With r²SCAN+rVV10, we obtain for PuSe4SrTl2 (P2/m) a Vzz(Sr) of 2.60 ×10²¹ V/m², a Sr quadrupolar asymmetry parameter ηQ of 0.79, an absolute value of eQV_zz/h at the strontium nucleus of 19.2 MHz and a Sr NQR frequency ν_NQR (highest line) of 3.03 MHz.
Calculations on AgCu2In3Mg3 (P-62m) with r2SCAN yield a Vzz(Mg) of -0.59 ×10²¹ V/m², a Mg quadrupolar asymmetry parameter ηQ of 0.72, an absolute value of eQV_zz/h at the magnesium nucleus of 2.84 MHz, a Mg NQR frequency ν_NQR (highest line) of 0.787 MHz, a Vzz(Cu) of 0.21 ×10²¹ V/m² and a Cu quadrupolar asymmetry parameter ηQ of 0.00.